DFT results

1. Bi3Al5O12 (space group Ia-3d): r2SCAN meta-GGA minimum Al–O interatomic distance 1.78 Å, minimum Bi–O interatomic distance 2.40 Å
2. NbO2 (space group P-1), at T = 600 K: r2SCAN meta-GGA frequency below which phonons contribute 50% of κL in 100 nm grains 86 cm^-1, frequency below which phonons contribute 90% of κL in 100 nm grains 236 cm^-1
3. CaGa2As2 (space group P63/mmc): r2SCAN + spin-orbit coupling (remark: The undoped crystal's own electrons and holes change the coefficient by 10 μV/K or more up to 10¹⁸ per cm³ at 600 K and up to 10¹⁹ at 900 K, and the second set's often at heavier doping and lower temperature too. Those values hang on the gap, and on giving electrons and holes the same relaxation time. r2SCAN usually makes a gap too narrow. HSE06 gives these bands a gap of 0.47 eV) 300 K conductivity-to-relaxation-time ratio (undoped) 0.010 ×10¹⁸ per Ω m s, 600 K conductivity-to-relaxation-time ratio (undoped) 0.32 ×10¹⁸ per Ω m s, 900 K conductivity-to-relaxation-time ratio (undoped) 1.3 ×10¹⁸ per Ω m s
4. Au3NbTe2Se2 (space group Cmm2), hole carriers: r2SCAN + spin-orbit coupling (remark: The undoped crystal's own electrons and holes change the coefficient by 10 μV/K or more up to 10¹⁸ per cm³ at 900 K, and the second set's often at heavier doping and lower temperature too. Those values hang on the gap, and on giving electrons and holes the same relaxation time. r2SCAN usually makes a gap too narrow. HSE06 gives these bands a gap of 1.46 eV) maximum S²σ/τ at 300 K 7.9 ×10¹⁰ W/(m K² s), maximum S²σ/τ at 600 K 26 ×10¹⁰ W/(m K² s), maximum S²σ/τ at 900 K 45 ×10¹⁰ W/(m K² s)